First-principles data

According to DFT (r2SCAN), PdRh2Zr in P4/mmm, tetragonal has an abs. cross section per particle volume (small sphere in water, 400–700 nm) of 8.2 μm²/μm³ and an abs. cross section per particle volume (small sphere in water, 700–1350 nm) of 5.2 μm²/μm³.
According to DFT (r2SCAN), Ni2P2SrY in P6_3/mmc, hexagonal has an abs. cross section per particle volume (small sphere in water, 400–700 nm) of 27 μm²/μm³ and an abs. cross section per particle volume (small sphere in water, 700–1350 nm) of 7.7 μm²/μm³.